First-principles data

Ti at the Ca position in Ag4 Al3 Ca2 Mg1 in P-4m2 (12.5% Ti doping) was studied in MS-PBEl, where its density of states within about 0.4 eV of the Fermi level equals 0.451 states/eV per atom.
ScNiAl4 in P21/m was studied in r²SCAN+SOC, where its density of states within about 0.4 eV of the Fermi level equals 0.302 states/eV per atom.
Within LAK, Tl at the Al position in Al1 Mo1 V4 in P4/mmm (site fraction 1/4) is found to have a density of states within about 0.4 eV of the Fermi level of 0.884 states/eV per atom.
Within r²SCAN+rVV10, a neutral In monovacancy in In3 La3 Pt2 Rh1 in P31m (periodic cell with 27 atoms) is found to have a density of states within about 0.4 eV of the Fermi level of 0.688 states/eV per atom.
Pt at the Ta position (site 1 of 3) in 4H(a)-TaSe<sub>2</sub> (site fraction 1/16) was studied in TM (remark: doubtful: the cells may differ in a second way, such as a distortion that only some of them made, so their differences needn't come from the stated change), where its density of states within about 0.4 eV of the Fermi level equals 0.526 states/eV per atom.
A neutral Ga monovacancy (site 1 of 3) in Ag1 Ba2 Ga4 Ge3 in P-4m2 (periodic cell with 30 atoms) was studied in DFT-PBEsol, where its density of states within about 0.4 eV of the Fermi level equals 0.344 states/eV per atom.
Cu1 S3 Se1 Sn2 in R-3m was studied in MGGAC, where its density of states within about 0.4 eV of the Fermi level equals 0.354 states/eV per atom.
Au at the Al position (site 2 of 2) in D022 VAl<sub>3</sub> in I4/mmm (site fraction 1/27) was studied in DFT (LDA), where its density of states within about 0.4 eV of the Fermi level equals 0.389 states/eV per atom.
Within DFT-PBEsol, neutral In on the Sc site in Al1 In1 Sc1 in P-6m2 (periodic cell with 36 atoms) is found to have a density of states within about 0.4 eV of the Fermi level of 0.453 states/eV per atom.
Bi at the Sb position (next to 3 Cr and 3 Fe) in Cr1 Fe3 Sb4 in P-3m1 (site fraction 1/16) was studied in DFT-PBEsol, where its density of states within about 0.4 eV of the Fermi level equals 0.959 states/eV per atom, its spin polarisation near the Fermi level equals -18.57 %, its net spin moment of the cell equals 20.94 μB and its largest spin moment on one atom equals 2.615 μB.
Within DFT-PBEsol, Zn at the Cu position in Al3 Cu2 in P-3m1 (site fraction 1/12) is found to have a density of states within about 0.4 eV of the Fermi level of 0.288 states/eV per atom.
Within mBEEF, neutral Fe on the Nb site in Fe4 Nb1 Ti1 in F-43m (periodic cell with 24 atoms) (remark: doubtful) is found to have a density of states within about 0.4 eV of the Fermi level of 0.841 states/eV per atom, a spin polarisation near the Fermi level of -24.72 %, a net spin moment of the cell of 31.89 μB and a largest spin moment on one atom of 3.196 μB.
tetragonal NbRu was studied in DFT-r2SCAN, where its density of states within about 0.4 eV of the Fermi level equals 1.069 states/eV per atom.
Within DFT-HSE06, a neutral Cu monovacancy (4-fold site) in Ca2 Cu3 Ge4 Zn1 in P-4m2 (periodic cell with 30 atoms) is found to have a density of states within about 0.4 eV of the Fermi level of 0.289 states/eV per atom.
Within vdW-DF3-opt2, Ag at the Sn position in Nb2 S8 Sn1 Ti1 in C2 (site fraction 1/4) is found to have a density of states within about 0.4 eV of the Fermi level of 0.354 states/eV per atom.
Se at the S position (site 1 of 8) in Mo1 S8 Ta1 W2 in Cm (site fraction 1/32) was studied in rVV10 (remark: doubtful: it relaxed to a cell whose proportions differ from the given one's by over 8%), where its density of states within about 0.4 eV of the Fermi level equals 0.273 states/eV per atom.
Within rVV10, a neutral Se interstitial in PtPd3Se8 in C2/m (36-atom cell) is found to have a density of states within about 0.4 eV of the Fermi level of 0.444 states/eV per atom.
Mg at the Ag position (site 5 of 5) in Ag4 Cu1 in P4/mmm (12.5% Mg doping) was studied in BEEF-vdW, where its density of states within about 0.4 eV of the Fermi level equals 0.290 states/eV per atom.
Within DFT-PBEsol, a neutral O interstitial in Ba1 Cu3 Ni2 in Cmcm (periodic cell with 24 atoms) is found to have a density of states within about 0.4 eV of the Fermi level of 0.727 states/eV per atom.
Pb at the Mg position (6-fold site) in Mg5 Sr1 in P6/mmm (1.67% Pb doping) was studied in DFT-HSE06, where its density of states within about 0.4 eV of the Fermi level equals 0.483 states/eV per atom.
Cu2 Yb1 in P6<sub>3</sub>/mmc was studied in GAM, where its density of states within about 0.4 eV of the Fermi level equals 0.464 states/eV per atom.
Within DFT-HSE06, W substituting for Ti (site 2 of 3) in Ti3TaGa2N2 in P3m1 (1 in 12) is found to have a density of states within about 0.4 eV of the Fermi level of 0.336 states/eV per atom.
A neutral Al-on-Zn antisite (next to 3 Al and 9 Zn) in Zn4Al3 in P63/m (28-atom cell) was studied in MS2, where its density of states within about 0.4 eV of the Fermi level equals 0.357 states/eV per atom.
Ga1 Ge1 In1 Te3 in P3m1 was studied in DFT-r2SCAN, where its density of states within about 0.4 eV of the Fermi level equals 0.363 states/eV per atom.